DFT results

Within r2SCAN meta-GGA, the BaRuRhGe2 (101) surface (space group I-4m2) (top layer Ge, then Ru) is found to have a work function φ of 4.30 eV.

Within r2SCAN meta-GGA, the (110) surface of Er5Au2Sb (space group I4/mcm) (ending in Er2Sb2 over 2 Er) is found to have a work function φ of 3.19 eV.

The (110) surface of NbMo4 (space group C2/m) (ending in Mo over Mo and Nb) was studied in r2SCAN meta-GGA, where its work function φ equals 4.21 eV.

the CuMnTeO6 (001) surface (space group P4_2nm) (top layer CuO2, then TeO2) was studied in r2SCAN meta-GGA, where its work function φ equals 6.67 eV.

the ZrV6P4 (10-10) surface (space group P-6m2) (top layer V, then 2 V) was studied in r2SCAN meta-GGA, where its work function φ equals 4.20 eV.

Within r2SCAN meta-GGA, the (101) surface of LaIr2Ga2 (space group I4/mmm) (ending in Ga over Ir) is found to have a work function φ of 4.48 eV.

Within r2SCAN meta-GGA, the B31 RhGe (001) surface (top layer Ge, then Rh) is found to have a work function φ of 4.57 eV.

Within r2SCAN meta-GGA, the MgCo2B2 (101) surface (space group I4/mmm) (top layer half a layer of Mg, then Co) is found to have a work function φ of 4.00 eV.

the Ir2MnGa (111) surface (space group Fm-3m) (top layer half a layer of Ga, then Ir) was studied in r2SCAN meta-GGA, where its work function φ equals 4.87 eV.

the A15 Cr3Ge (110) surface (top layer half a layer of Cr, then Cr and Cr) was studied in r2SCAN meta-GGA, where its work function φ equals 4.27 eV.

Within r2SCAN meta-GGA, the (110) surface of Ti4CrSi3 (space group I4/mcm) (ending in half a plane of Ti over Si) is found to have a work function φ of 4.03 eV.

the LuZrSb (110) surface (space group I4/mmm) (top layer Zr, then LuSb) was studied in r2SCAN meta-GGA, where its work function φ equals 3.42 eV.

Within r2SCAN meta-GGA, the Bi3RhO7 (110) surface (space group C222_1) (top layer 2 Bi, then 2 O) is found to have a work function φ of 4.23 eV.

The (001) surface of Mn2Au5 (space group C2/m) (ending in Au over Au, Mn, Au, Au and Mn) was studied in r2SCAN meta-GGA, where its work function φ equals 4.91 eV.

Within r2SCAN meta-GGA, the (101) surface of CrFeCoGe (space group Imm2) (ending in Cr over Co) is found to have a work function φ of 3.54 eV.

Within r²SCAN+rVV10, the La6P5 (10-1) surface (space group C2/m) (top layer La, then La4P5) is found to have a work function φ of 2.83 eV.